First-principles data

Compound  Space group  Method  Remark  Magnetic moment [μB per atom]  experimental value
Al2 La1  I4_1/amd, No. 141  DFT (r2SCAN)  -  0.00  -
KBa4C12H8  P-3m1, No. 164  r²SCAN+rVV10  -  0.00  -
F1 H1 Mg3 O4 Zn1  P-3m1, No. 164  HSE06+D3  -  0.00  -
Mn1 Ni2 Si1  Fm-3m, No. 225  DFT (r2SCAN)  -  1.07  -
Cu3 Na1 S2  Fd-3m, No. 227  r²SCAN+rVV10  -  0.00  -
Ba1 Hf1 Se3  Cmcm, No. 63  r²SCAN+rVV10  -  0.00  -
Mn1 Ni3  P6_3/mmc, No. 194  DFT (r2SCAN)  -  1.42  Mn1 Ni3 (Cu3Au type, Pm-3m): saturation moment per atom 1.1 μB (0 K, ordered)
Cu6 Mn1 O32 Pb1 W8  P1, No. 1  r²SCAN+U  -  0.00  -
La1 Ni1 Pb3  Cmmm, No. 65  DFT (r2SCAN)  -  0.00  -
BaMg30B42  P31m  DFT (r2SCAN)  -  0.00  -
Al2 O9 Rh4  P-3c1, No. 165  hybrid DFT (HSE06)  -  0.00  -
Ca1 Se1  P6_3/mmc, No. 194  DFT (r2SCAN)  -  0.00  -
Cs1 Nb4 O10  C2/m, No. 12  DFT (r2SCAN)  the magnetic order is undecided  0.06  -
Be13 C5 N2  P4/mmm, No. 123  DFT (r2SCAN)  -  0.00  -
NaCuMgTe2  P3m1  DFT (r2SCAN)  -  0.00  -
Al1 Ca1 F1 O4 Sr2  P4/mbm, No. 127  HSEsol  -  0.00  -